First-principles data

## As2ScB3N6 in #156, on the lattice of As2AlB3N6
PBE+D3(BJ) results
computed band gap: 0.00 eV